Compound	System	Functional	Remark	log10 of the equilibrium site occupancy (fraction of sites) by the intact molecule at 250 °C, neglecting reactions
amorphous HfO₂ surface bearing 6.7 OH groups per nm²	(cyclopentadienyl)trimethoxohafnium adsorbed on a full inhibitor layer of (dimethylamino)trimethylsilane (bound by SiMe3(NMe2) + H* → SiC3H9* + C2H7N; 2.5 per nm²), less one molecule per cell,, 1.19 nm² periodic slab, gas held at 10 Pa	transition-state theory on ωB97M-V//r²SCAN+rVV10	not checked against measurements; one patch of a glass that a learned potential made; with estimated vibrations	-2.5